Computed values

Q: What does ωB97M-V/C-PCM//B3LYP-D4 give for the Si-N cleavage reaction in the SiN_x wet etch by aqueous H3PO4 (model cluster Si(OH)3-NHSiH3) (etchant at 1 mol/L, no additional explicit waters, associative path) (remark: this method missed its lab check)?
A: The G(reactant complex) − G(separated reactants) at 25 °C is 21.7 kJ/mol, the ΔG of TS1 for Si-O bond formation at 25 °C with respect to the separate reactants is 34.6 kJ/mol, the free energy of the adduct intermediate relative to the isolated reactants at 25 °C is -5.6 kJ/mol, the ΔG of TS2 vs. separated reactants (Si–N cleavage, 25 °C) is 2.2 kJ/mol and the Gibbs free energy of the product complex relative to the separated reactants at 25 °C is -42.0 kJ/mol.